Crystal & Symmetry & System & Functional & Remark & d(Si–Si) (most elongated Si–Si bond, tensile strain ε = 70%) [Å] \\
\hline
NiSi2 & Fm-3m & fluorite-type structure, in tension along [100], other stresses relaxed & r2SCAN & past the first instability in r2SCAN & 4.576 \\